Computed values

amorphous InGaZnO_x (In/Ga/Zn molar ratio 2/1/2), In atom (neighbours O at 2.04, 2.06, 2.18, 2.19 and 2.22 Å; nearest metal Zn at 3.12 Å; 2.68 Å from the defect) at interstitial H (charge +1; as a hydroxyl; nearest metals Zn at 2.5 Å, In at 2.7 Å, Zn at 2.7 Å, In at 2.8 Å and In at 3.5 Å) by r2SCAN (remark: not checked against measurements; a learned potential made the glass; includes a lasting rearrangement of the glass; without the cell's charged background, about 0.2 eV higher per unit of positive charge; with the core hole its sign may differ) → initial-state In 1s binding-energy shift (relative to its element's mean in the defect-free film) 0.37 eV, initial-state In 1s binding-energy shift (relative to the same atom without the defect) 0.36 eV